First-principles data

Crystal  System  Method  Remark  Impurity segregation energy with respect to the substitutional position in bulk Al (negative = attractive) [eV]
Ti at the Σ11 (113)[1-10] symmetric tilt grain boundary in fcc Al  substituting on the most open Al site, one solute atom per 0.93 nm²  DFT (r2SCAN)  this method missed its lab check; may depend on the cell's size  -0.05